* TMS-capped α-cristobalite SiO<sub>2</sub>(101) (2.4 OTMS/nm², 2.4 OH/nm²), etch step (*O)Si(CH3)3 + HF(g) + HF(g) → *OH + HF(g) + SiF(CH3)3(g) (HF breaking the last Si-O back bond, with a second HF as the proton's relay), 1.63 nm^2 surface supercell: transition-state theory on ωB97M-V//r2SCAN+rVV10 with a CCSD(T) cluster correction (remark: r2SCAN+rVV10 missed its lab check on barriers; a higher saddle may lie on the way) log10 of the rate constant of crossing the barrier in s⁻¹ (from the adsorbed state, 25 °C) -15.1, log10 of the rate constant of crossing the barrier in s⁻¹ (from the adsorbed state, 250 °C) -3.4, log10 of the rate constant of crossing the barrier in s⁻¹ (from the adsorbed state, 600 °C) 2.8
* c-indium(III) oxide, arsenic at the indium position (AsIn), Wyckoff 8a site, 6-fold coordinated by O, mean neighbour distance 2.18 Å: DFT (r2SCAN) distance from the As atom to its nearest neighbour, O (charge +2) 1.89 Å, displacement of the As atom from the lattice site (charge +2) 0.00 Å
* Ge(100)-(2×1) with the dangling bond of each dimer atom saturated by H, band of the symmetric N-C stretch of CH3 bonded to N (mixed with the rock of CH3 bonded to N; one mode per cell) at the reacting site after the step Ge-H* + SiMe3(NMe2) → Ge-NMe2* + SiHMe3, supercell cross-section 1.3 nm²: DFT (PBEsol) (remark: not checked against measurements; the product may have lower forms) infrared intensity (per cell, field normal to the surface) 18 km/mol
* InGaZnO<sub>4</sub> in a low-density amorphous state at 5.24 g/cm³, O atom (bonded to 2 Ga and 1 Zn at 1.80 to 2.14 Å), non-defective cell, melt-quench realization 6: DFT (r2SCAN) (remark: such values missed their lab check; a learned potential made the glass) quadrupole coupling C_Q of ¹⁷O -3.87 MHz, field-gradient asymmetry η 0.83
* ZB indium(III) arsenide, silicon at the arsenic position (SiAs): hybrid DFT (HSE06) (remark: spin-orbit coupling matters here, and is left out; may be too deep; this method missed its lab check) transition level above valence band (0/-1) 0.18 eV, transition level below conduction band (0/-1) 0.25 eV [experiment: InAs (F-43m): defect level above the valence band 0.02 eV (for Si, acceptor); InAs (zincblende, F-43m): defect level above the valence band 0.02 eV (for Si, shallow acceptor)]
* NiSi<sub>2</sub>(111) (CaF2 structure type, Si termination) + 1 adsorbed Al atom per surface unit of the calculation, termination whose next layer down is (Ni) at a depth of 0.78 Å, periodic surface cell of 151 Å²: DFT (r2SCAN) mean Ni-Al bond length between added atoms and the substrate 2.56 Å, mean Si-Al bond length between added atoms and the substrate 2.57 Å
* R3m-phase InGaZnO<sub>4</sub> doped on the Ga site at Ce/(Ce + Ga) = 11.1 at.% (1.4×10²¹ Ce atoms/cm³), crystalline, Ga and Zn in distinct layers, ordered neutral dopants, lattice constants fixed at pristine r2SCAN values, SOC neglected: TASK on r2SCAN geometries (remark: not checked against measurements; dopant states pin the Fermi level, so the carrier count is an estimate) shift of the valence band edge on doping (aligned at the host's cores) 0.005 eV, spectral weight kept by the valence band edge 94 %, share of the valence band edge on Ce 0.2 %, spin splitting of the valence band edge (minority minus majority) 0.001 eV, shift of the conduction band edge on doping (aligned at the host's cores) 0.077 eV, spectral weight kept by the conduction band edge 74 %
* bare Co(0001), ordered monolayer of the alcohol C4H10O (R-OH → RO* + ½ H2, R = butyl): BEEF-vdW on rev-vdW-DF2 geometries (remark: not checked against measurements; a small difference, which magnifies errors) reaction energy per added molecule (on going from 3.81 to 4.76 per nm², negative if favourable) 0.0 eV, reaction energy per added molecule (on going from 4.76 to 5.44 per nm², negative if favourable) -0.1 eV